Computed values

[r²SCAN+U] Ca3CoMnO6 in C2/c: DOS effective mass m_d* of the conduction band = 4.0 m_0, effective DOS N_c (T = 300 K) = 2e+20 per cm³, energy separation to the next conduction band of the same spin = 0.00 eV, separation between the spin-up and spin-down conduction band minima = 0.31 eV, effective mass (holes) = 3.3 m_0, m_dh* = 2.5 m_0
[r²SCAN] Yb2CdGe2 in P4/mbm: C11 = 94.3 GPa, C12 = 44.5 GPa, C13 = 47.0 GPa, C33 = 95.0 GPa, C44 = 57.2 GPa, C66 = 50.1 GPa